First-principles data

Q: What does r2SCAN+rVV10 give for HBr/GeO2(110) (rutile, 1.9 molecules nm⁻² adsorbed on the clean surface) (1.07 nm² cell) (remark: from a provisional projection; sensitive to the slab's thickness)?
A: The Br-Ge ICOHP (avg.), added Br attached to 1 Ge is -5.02 eV and the mean bromine–germanium bond order (ICOBI) for added bromine bound to 1 Ge is 0.71.